Simulation summary

Q: What does ωB97X-D3(BJ) give for gaseous WO2H(OiPr)⁻ (doublet, anion of: hydrido(isopropoxo)dioxotungsten)?
A: The net Hirshfeld spin population at the lone H ligand of the central W is 0.04 and the integrated Hirshfeld spin density on the isopropoxy group is 0.11.

Q: What does ωB97X-D3(BJ) give for gaseous WO2H(OiPr)⁺ (doublet, cation of: hydrido(isopropoxo)dioxotungsten)?
A: The net Hirshfeld spin population at the lone H ligand of the central W is 0.00 and the integrated Hirshfeld spin density on the isopropoxy group is 0.96.